First-principles data

crystal  space group  theory  remark  heat of formation [eV per atom]
Zn$_{2}$CrGe$_{2}$  Imm2, No. 44  PET-OMat-S (machine-learned potential)  -  0.21
AgSbSn$_{2}$O$_{6}$  R3, No. 146  PBE  -  -1.23
NaLi$_{7}$O$_{4}$  P$\bar{4}$3m, No. 215  PBE+D2  -  -1.97
Hg$_{2}$BeTe$_{3}$  P3m1, No. 156  PBEsol  -  -0.13
Mg2CdZnO4  Amm2  PBEsol  doubtful: it includes the strain energy of another functional's geometry  -1.93
Sr$_{2}$AuP  Cmcm, No. 63  LDA  -  -0.82
SnCdO2  P4mm  PBE+D3(BJ)  -  -1.02
TiNbS$_{4}$  P$\bar{6}$m2, No. 187  PET-OMat-S (machine-learned potential)  doubtful: it includes the strain energy of another functional's geometry  -1.06